Computed values

| Crystal | Symmetry | Case | Functional | Result |
|---|---|---|---|---|
| CuAu-I InAlAs₂ | - | +1.6% uniaxial deformation along [110] | PET-OMAD-S (machine-learned potential) | strain energy per atom 1.025 meV atom⁻¹; σ (uniaxial, tension positive) 0.839 GPa |
| Zn₃Mg₃S₅Se | P3m1, No. 156 | - | PET-OMat-S (machine-learned potential) | bulk modulus B0 59 GPa |
| W₃Nb₂C₂N₃ | P-6m2, No. 187 | - | r²SCAN | formation energy per atom -0.56 eV atom⁻¹ |
| AlGa₂N₃ | P6₃mc, No. 186 | biaxially strained by -2% in the (10-10) plane | PBEsol | electron band mass 0.23 mₑ |